Simulation summary

| Crystal | Symmetry | Case | Functional | Result |
|---|---|---|---|---|
| CsO$_{4}$OsRb | I$\bar{4}$, no. 82 | Rb-site K, 1/4 substitution | SG4 | substitution energy E_sub -0.01 eV |
| Ac2MnO2Se2 | #2 | neutral vacancy on the Se sublattice (V_Se), 28 atoms/cell | HSE06 | computed maximum bandgap in the neighbourhood of the Fermi energy 1.523 eV; computed energy of the lowest unoccupied state relative to the highest occupied state 1.131 eV; total magnetization of the cell 0.000 μB; largest single-site spin moment (m_max) 4.251 μB |